Simulation summary

InGaZnO4 (space group P2/m), Sn on Ga's site next to Zn on Ga's site, Ga and Zn ordered in rows, charge +1, spin 1/2, about C1 symmetry, nucleus: Sn with 5 O at 1.97 to 2.06 Å, part of the defect, 4.03 Å from the atom with the most spin by DD-PBE0 on HSE06 geometries (remark: the isotropic part lacks core polarization) -> isotropic ¹¹⁹Sn hyperfine coupling constant A_iso 19.4 MHz, A_dip(¹¹⁹Sn) (A∥ = A_iso + 2A_dip) -0.49 MHz
InP(110) + 1.4 I/nm² (adsorbed on the bare surface), removal of one surface atom as InI(g), 1.47 nm² supercell by RPBE//r²SCAN+rVV10 (remark: not checked against measurements; an upper bound) -> energy required for removal at the least strongly held site found, any ligands being taken from the surface 1.40 eV